First-principles data

1. VTlAsI$_{6}$ [P312, #149]: r2SCAN+U+rVV10 shifted to the HSE06 gap long-wavelength limit of the optical refractive index n$_{∞}$ 2.52, ε$_{∞}$ 6.37, refractive index at 589 nm 2.85, Δn(λ → ∞) 0.042, birefringence (λ = 589 nm) 0.077, direct-transition absorption onset at α = 1 × 10⁴ cm⁻¹ 2.38 eV
2. TiH$_{2}$Se$_{2}$ [C2/m, #12]: r2SCAN+rVV10 V/N 19.1 Å³ per atom